Compound & Space group & Case & Functional & Result \\
\hline
PaNTe & P4/nmm, #129 & - & r²SCAN, intrinsic part, bands filled at 300 K & σ$_{SH}$ (r2SCAN, spin ∥ spin current) 3 ħ/e S/cm; spin Hall conductivity (r2SCAN) 11 ħ/e S/cm \\
BC & Fm-3m & - & r2SCAN & D$_{calc}$ 3.27 g/cm^3; energy above the convex hull of competing phases 1622 meV atom⁻¹; energy of cohesion 5.35 eV per atom; electronic density of states at the Fermi level N(E$_F$) 0.21 per eV per atom \\
K$_3$CuO$_2$ (potassium copper oxide) & Pnnm, #58 & - & r²SCAN+U & shear elastic modulus 12 GPa; elastic modulus 32 GPa \\
Sr$_2$SiO$_4$ (distrontium silicate) & Pnma, #62 & - & r²SCAN, quasi-harmonic to first order & thermal expansion coefficient along the c axis at 300 K calculated with r2SCAN 13.3 ×10⁻⁶ K⁻¹ \\
V$_8$O$_{15}$F & Pmm2, #25 & gap: HSE06, wavelength: 365, period: 100, width: 30, height: 150 & r²SCAN+U, with independent particles & film RI at 365 nm 3.06; 365 nm k value of the film 0.93 \\
PtSnSe (platinum tin selenide) & P2$_1$3, #198 & (100) face & r²SCAN+rVV10 & surface formation energy 1.14 J/m² \\
Pb$_2$ThS$_4$ (lead thorium sulfide) & I$\bar{4}$2d, #122 & - & r2SCAN & B$_0$ 64 GPa \\
Hf3Al3C5 & P63/mmc & - & r2SCAN & theoretical E$_g$ 0.00 eV \\
AgScSe$_2$ (silver scandium selenide) & I4$_1$/amd, #141 & (101) face & r2SCAN & ionisation energy 4.82 eV \\
Sr3Lu4O9 & R32 & - & HSE06 with spin-orbit coupling where it matters, over all directions & average electron effective mass 0.47 m0 \\
CdTiSnS$_4$Cl$_2$ & P3m1, #156 & - & r²SCAN+rVV10 & volume 22.3 Å3/atom \\
Cu$_2$PtO$_3$ (copper platinum oxide) & Cccm, #66 & - & r²SCAN+U & B$_0$ 174 GPa \\